DFT results

Within PBEsol + Boltzmann transport with a constant relaxation time, CaPtGe2 (Immm) (r2SCAN structure, axes a < b < c) (remark: the same calculation in r2SCAN missed its lab check on Hall coefficients for a constant mean free path; a component's sign depends on the scattering that is assumed; so anisotropic that a polycrystal's value can lie far from the mean) is found to have an ordinary RH at 295 K (H ∥ a, low-field limit, negative if electron-like) of -3.78 ×10⁻¹⁰ m³/C, a normal Hall coefficient at 295 K (low field along b, negative for n-type conduction) of 1.97 ×10⁻¹⁰ m³/C, a RH (ordinary, B → 0, B ∥ c, T = 295 K, negative if electron-like) of 0.394 ×10⁻¹⁰ m³/C and a 295 K ordinary Hall coeff. (low field, avg. over directions, − for electrons, + for holes) of -0.473 ×10⁻¹⁰ m³/C.